Computed values

When a freestanding sheet of MoS2 (ε = +1% along the shortest lattice translation, zero transverse strain) is calculated with non-SCC DFTB+LJ (tight binding), the calculated lowest direct band-gap energy E_dir is 1.566 eV.

When HfSSe (No. 12) is calculated with PBE+D3(BJ), the calculated lowest direct band-gap energy E_dir is 0.669 eV.

We ran HSE06@PBE on ordered Hf0.5Zr0.5Ge0.5Si0.5O4 (No. 82) (under biaxial strain of +0.8% in the (001) plane) and found that its calculated lowest direct band-gap energy E_dir is 6.150 eV.

In experiments on unstrained AlAs (F-43m), the smallest direct gap is 3.1 eV (300 K, at Gamma). We ran HSE06@PBE on AlAs (lattice fixed to that of AlP) and found that its calculated lowest direct band-gap energy E_dir is 3.934 eV.